Q: What does r²SCAN ΔSCF on r²SCAN+rVV10 geometries give for a Hf atom (in Cl3H2Hf2O3; bonded to 2 O and 3 Cl) of the adsorbed product of the step Hf-O-H* + HfCl4 → Hf-O-HfCl3* + HCl (earlier: HfCl4 binds at O-H and loses Cl as HCl, then H2O replaces the grafted group's Cl with OH, releasing HCl (three times)) on α-cristobalite SiO2(101) with 4.9 single silanols per nm² (coverage 0.61 per nm²) (remark: its lab check passed, but had no case like this; its calibration, in a metal, may not carry over; the product may have lower forms; less sure for a transition metal in a compound)?
A: The Hf 4f7/2 core-level binding energy (CLBE, from the surface's pre-adsorption vacuum level, aligned to one measured peak) is 22.99 eV.

Q: What does HSE06 ΔSCF on r²SCAN+rVV10 geometries give for a Hf atom (bonded to 4 N, and to N of the surface) of intact adsorbed Hf(NMe2)4 on Si3N4 (amorphous, 4.3 NH2 + 4.3 NH per nm²) (at a coverage of 0.86/nm²) (remark: its lab check passed, but had no case like this; one small patch, and a learned potential made the glass; the surface is metastable, as it has a lower form; its calibration, in a metal, may not carry over; a bond of the surface opens; less sure for a transition metal in a compound)?
A: The Hf 4f7/2 core-level binding energy (CLBE, from the surface's pre-adsorption vacuum level, aligned to one measured peak) is 20.07 eV.

Q: What does RPBE ΔSCF on r²SCAN+rVV10 geometries give for a Hf atom (bonded to 4 Cl, and to O of the surface) of intact adsorbed HfCl4 on TiN(111) with a complete O monolayer at the would-be N positions and 1/3 ML of H bound to O (at a coverage of 1.08/nm²) (remark: its lab check passed, but had no case like this; an idealized termination; its calibration, in a metal, may not carry over; less sure for a transition metal in a compound)?
A: The EB(Hf 4f7/2) (EF = 0, calibrated to one experimental line) is 16.66 eV.

Task: estimate the PBEsol ΔSCF on r²SCAN+rVV10 geometries result for a Hf atom (bonded to 3 N and 2 C, and to 2 Si of the surface) of intact adsorbed HfCp(NMe2)3 on bare, unpassivated (001) surface of the C54 polymorph of TiSi2 (at a coverage of 0.64/nm²) (remark: its lab check passed, but had no case like this; the thin slab distorts; the surface is metastable, as it has a lower form; partly dissociated, with a bond stretched by over 18%; its calibration, in a metal, may not carry over; less sure for a transition metal in a compound).
Answer: EB(Hf 4f7/2) (EF = 0, calibrated to one experimental line) 15.35 eV

Q: What does r²SCAN ΔSCF on r²SCAN+rVV10 geometries give for a surface Hf atom (bonded to 6 O, and to N of the adsorbate; 1.5 Å below the adsorbate-free surface's top heavy atom) beside intact adsorbed SiH(NMe2)3 on OH-terminated m-HfO2(-111) (terminal OH: 2.3 nm⁻², bridging OH: 2.3 nm⁻²) (at a coverage of 0.76/nm²) (remark: its lab check passed, but had no case like this; its calibration, in a metal, may not carry over; less sure for a transition metal in a compound)?
A: The Hf 4f7/2 core-level binding energy (CLBE, from the surface's pre-adsorption vacuum level, aligned to one measured peak) is 21.52 eV.

Task: estimate the r²SCAN ΔSCF on r²SCAN+rVV10 geometries result for a Hf atom (bonded to 4 F, and to 3 O of the surface) of intact adsorbed HfF4 on hydroxylated α-Al2O3(0001), with 15.3 bridging OH per nm² (coverage 0.73 per nm²) (remark: its lab check passed, but had no case like this; its calibration, in a metal, may not carry over; less sure for a transition metal in a compound).
Answer: Hf 4f7/2 core-level binding energy (CLBE, from the surface's pre-adsorption vacuum level, aligned to one measured peak) 20.85 eV

Task: estimate the PBEsol ΔSCF on r²SCAN+rVV10 geometries result for a Hf atom (in HfI3; bonded to 3 I, and to 2 O and 2 Ir of the surface) of reacted HfI4 (split into HfI3 (on Ir and O) and I (on Ir)) on Ir(111) with one fcc-bound O atom per four top-layer Ir atoms (2×2 periodicity) (at a coverage of 0.98/nm²) (remark: its lab check passed, but had no case like this; its calibration, in a metal, may not carry over; other products may be lower; less sure for a transition metal in a compound).
Answer: EB(Hf 4f7/2) (EF = 0, calibrated to one experimental line) 15.13 eV

Task: estimate the HSE06 ΔSCF on r²SCAN+rVV10 geometries result for a Hf atom (in C11H13Hf; bonded to 11 C, and to Cl of the surface) of reacted HfCp2Me2 (split into C11H13ClHf (with Cl from the slab, with no bond to the surface) and CH3 (on Si)) on Cl–Si(100)(2×1) with one Si–Cl bond per dimer atom (at a coverage of 0.85/nm²) (remark: its lab check passed, but had no case like this; its calibration, in a metal, may not carry over; other products may be lower; less sure for a transition metal in a compound).
Answer: Hf 4f7/2 core-level binding energy (CLBE, from the surface's pre-adsorption vacuum level, aligned to one measured peak) 20.82 eV

Q: What does r²SCAN ΔSCF on r²SCAN+rVV10 geometries give for a Hf atom (bonded to 3 N and 5 C) of intact adsorbed HfCp(NMe2)3 on bare Ru(0001) (coverage 0.99 per nm²) (remark: its lab check passed, but had no case like this; its calibration, in a metal, may not carry over; less sure for a transition metal in a compound)?
A: The EB(Hf 4f7/2) (EF = 0, calibrated to one experimental line) is 15.86 eV.

Q: What does r²SCAN ΔSCF on r²SCAN+rVV10 geometries give for a Hf atom (bonded to 4 Cl, and to Ni of the surface) of intact adsorbed HfCl4 on bare NiAl (110) substrate (at a coverage of 1.08/nm²) (remark: its lab check passed, but had no case like this; its calibration, in a metal, may not carry over; less sure for a transition metal in a compound)?
A: The EB(Hf 4f7/2) (EF = 0, calibrated to one experimental line) is 16.01 eV.

Task: estimate the PBEsol ΔSCF on r²SCAN+rVV10 geometries result for a Hf atom (in C12H33HfN4; bonded to 4 N, and to 2 O of the surface) of reacted Hf(NEtMe)4 (turned into C12H33HfN4 (with H from the slab, on O and Zr)) on hydroxyl-covered monoclinic ZrO2(-111) with a bridging OH density of 4.5 × 10¹⁴ cm⁻² (at a coverage of 0.75/nm²) (remark: its lab check passed, but had no case like this; its calibration, in a metal, may not carry over; other products may be lower; less sure for a transition metal in a compound).
Answer: Hf 4f7/2 core-level binding energy (CLBE, from the surface's pre-adsorption vacuum level, aligned to one measured peak) 20.35 eV

Q: What does PBEsol ΔSCF on r²SCAN+rVV10 geometries give for a Hf atom (in Cl3Hf; bonded to 3 Cl, and to 2 O of the surface) of the adsorbed product of the step HfCl4 → HfCl3* + Cl* on β-Ga2O3 (010) surface without adsorbates (at a coverage of 0.73/nm²) (remark: its lab check passed, but had no case like this; the surface is metastable, as it has a lower form; its calibration, in a metal, may not carry over; the product may have lower forms; less sure for a transition metal in a compound)?
A: The Hf 4f7/2 core-level binding energy (CLBE, from the surface's pre-adsorption vacuum level, aligned to one measured peak) is 22.58 eV.